First-principles data

orthorhombic PbZrO3, Pt_i defect
functional: r²SCAN
remark: this charge state isn't settled
QTAIM charge of the Pt atom with the defect in the +5 charge state: 0.84 e

Cu2O [Pn-3m], interstitial Pt
functional: r²SCAN
QTAIM charge of the Pt atom with the defect in the 0 charge state: 0.01 e